{"formula": "triclinic Cu2Ti3Nb2O12 (copper titanium niobium oxide)", "sg": "#2", "case": "spin polarisation off", "xc": "hybrid DFT (HSE06)", "volume [Å³ per atom]": 12.2}
{"formula": "cubic TaFeAs (tantalum iron arsenide)", "sg": "#216", "xc": "DFT (r2SCAN)", "density [g/cm³]": 11.45, "energy above competing phases [meV/atom]": 47, "cohesive energy [eV/atom]": 5.51}
{"formula": "monoclinic K2Ag2US4 (potassium silver uranium sulfide)", "sg": "#12", "xc": "DFT (r2SCAN)", "computed Kane energy of the transition across the least direct gap [eV]": 0.00}
{"formula": "Ca4PbO5", "sg": "P21/c", "case": "temperature: 300", "xc": "Boltzmann equation in PET-MAD, on a structure that the potential relaxed and DFT didn't", "share of the lattice thermal conductivity that is tunnelling between modes at 300 K by the Boltzmann equation in a learned potential [%]": 33.28, "share of the heat-carrying phonons' scattering that is by four-phonon collisions at 300 K by the Boltzmann equation in a learned potential [%]": 6.1, "free path beyond which half of the heat is carried at 300 K by the Boltzmann equation in a learned potential [nm]": 18.9, "lattice thermal conductivity along a at 300 K by the Boltzmann equation in a learned potential [W/(m K)]": 2.51, "lattice thermal conductivity along b at 300 K by the Boltzmann equation in a learned potential [W/(m K)]": 3.96, "lattice thermal conductivity along c at 300 K by the Boltzmann equation in a learned potential [W/(m K)]": 2.35}
{"formula": "orthorhombic Ni2FeO4 (nickel iron oxide)", "sg": "#74", "xc": "DFT (r2SCAN)", "bulk modulus [GPa]": 200}
{"formula": "triclinic Rb12Th6Se19 (rubidium thorium selenide)", "sg": "#2", "xc": "r2SCAN+rVV10", "computed band gap [eV]": 2.05}
{"formula": "orthorhombic MgTi3N4 (magnesium titanium nitride)", "sg": "#65", "xc": "r2SCAN, from the Fermi surface", "mean plasma frequency [eV]": 4.98}
{"formula": "orthorhombic Ir-Pt-In-Sn compound Ir2PtInSn2", "sg": "#38", "case": "spin-orbit: if heavy", "xc": "Ziman's formula (on r2SCAN's electron-phonon coupling, with PBEsol's spin-orbit correction)", "rise of the phonon-limited resistivity with temperature at 300 K in r2SCAN, with any correction for spin-orbit coupling [% per K]": 0.346}
{"formula": "rhombohedral Al2O3 (aluminum oxide)", "sg": "#148", "case": "temperature: 300", "xc": "Boltzmann equation in r2SCAN", "mean lattice thermal conductivity in r2SCAN at 300 K [W/(m K)]": 12.0, "lattice thermal conductivity in its worst direction at 300 K by the Boltzmann equation in r2SCAN [W/(m K)]": 11.55, "ratio of the best direction's lattice thermal conductivity to the worst's at 300 K by the Boltzmann equation in r2SCAN": 1.06, "mean width of the phonons, as a share of their frequency, at 300 K by the Boltzmann equation in r2SCAN [%]": 1.83, "share of the lattice thermal conductivity that is tunnelling between modes at 300 K by the Boltzmann equation in r2SCAN [%]": 11.37, "measured": "Al2O3 (α, R-3c): thermal conductivity = 35 W/(m K) (ceramic, 273 K)"}
{"formula": "rhombohedral Ca4In2Te5 (calcium indium telluride)", "sg": "#166", "xc": "hybrid DFT (HSE06)", "computed least direct gap [eV]": 1.49}
{"formula": "orthorhombic Fe-Co-Ni compound Fe2CoNi", "sg": "#47", "xc": "DFT (r2SCAN)", "bulk modulus [GPa]": 191}
{"formula": "orthorhombic RaHfTe3 (radium hafnium telluride)", "sg": "#62", "case": "temperature: 300", "xc": "Boltzmann equation in r2SCAN+rVV10", "mean lattice thermal conductivity in r2SCAN with dispersion forces at 300 K [W/(m K)]": 1.09, "lattice thermal conductivity in its worst direction at 300 K by the Boltzmann equation in r2SCAN [W/(m K)]": 0.92, "ratio of the best direction's lattice thermal conductivity to the worst's at 300 K by the Boltzmann equation in r2SCAN": 1.34, "mean width of the phonons, as a share of their frequency, at 300 K by the Boltzmann equation in r2SCAN [%]": 3.71, "share of the lattice thermal conductivity that is tunnelling between modes at 300 K by the Boltzmann equation in r2SCAN [%]": 21.71}
{"formula": "tetragonal Ti4ON4", "sg": "#87", "xc": "DFT (r2SCAN)", "formation energy [eV per atom]": -2.07}
{"formula": "Ti5VC3N3", "sg": "C2/m", "xc": "DFT (r2SCAN)", "remark": "the magnetic order is undecided", "largest atomic moment [μB]": 0.52, "magnetisation [T]": 0.00, "size of the spin polarisation at Fermi level [%]": 0.00, "lead of parallel spins over the best other order [meV per magnetic atom]": -7}
{"formula": "MnRuAl2", "sg": "Fm-3m", "xc": "DFT (r2SCAN)", "density [g/cm³]": 6.43, "energy above competing phases [meV/atom]": 38, "cohesive energy [eV/atom]": 4.72, "states at Fermi level [per eV per atom]": 0.42}
{"formula": "NaCaSnBrCl4", "sg": "Cm", "xc": "r2SCAN+rVV10", "shear modulus [GPa]": 8, "Young's modulus [GPa]": 21}